Calculated properties

Crystal, Symmetry, Theory, Plasma frequency [eV], Rms Fermi velocity [×10⁵ m/s], Resistivity times mean free path [×10⁻¹⁶ Ω m²], Lowest plasma frequency [eV], Highest plasma frequency [eV], Resistivity times mean free path along best axis [×10⁻¹⁶ Ω m²]
Co₅Pt, "Cm, #8", DFT (r2SCAN), 5.85, 4.45, 8.65, 5.43, 6.26, 6.82
palladium diselenide, "Pnnm, #58", DFT (r2SCAN), 4.41, 5.26, 14.8, 4.08, 4.62, 13.2